Simulation summary

r²SCAN+rVV10 run on CoSn4 (space group P4/nbm) (remark: the magnetic order is undecided) finished: magnetic moment per atom = 0.03 Bohr magnetons per atom
r2SCAN run on In4Sb2S9 (space group P-3c1) finished: magnetic moment per atom = 0.00 Bohr magnetons per atom